| Compound | Symmetry | Case | Functional | E_form [eV/atom] | measured |
|---|---|---|---|---|---|
| manganese tellurite (MnTeO₃) | R3̄ | - | r2SCAN+U | -1.6 | - |
| Co₂HfSi | Fm3̄m | - | r2SCAN+rVV10 | -0.6 | - |
| TiCuSi | P6̄2m | - | r²SCAN | -0.5 | - |
| Pt₂RhSi | C2/m | - | r²SCAN | -0.6 | - |
| K₃TaSe₆ | C2 | spin-paired calculation | r²SCAN | -1.0 | - |
| Pb₂MnNbO₆ | Cm | - | r2SCAN+rVV10 | -2.1 | - |
| RhPtBi3Sb | C2/m | - | r²SCAN | -0.2 | - |
| PbAuO₂Br | Cmcm | - | r2SCANh | -0.6 | - |
| L21 Fe₂VAl | - | - | PBEsol | -0.5 | - |
| vanadium nitride (VN) | P6₃/mmc | - | r²SCAN | -1.3 | VN (face centred cubic, Fm-3m): formation enthalpy = -218 kJ/mol |
| Li₁₅Mg₂Si₃ | R3̄m | - | PBE | -0.2 | - |
| NiPd₂F₆ | P4₂/mnm | - | r²SCAN | -1.7 | - |
| Mn(AsF₆)F₂ | C2 | - | r2SCAN+U | -2.4 | - |
| Y₂CuGaTe₄ | R3m | - | r2SCAN+rVV10 | -1.1 | - |
| Li₃FeNbO₅ | P1 | - | r2SCAN+U | -2.4 | - |
| Cu₂MnAl Heusler alloy | - | - | PBE | -0.1 | - |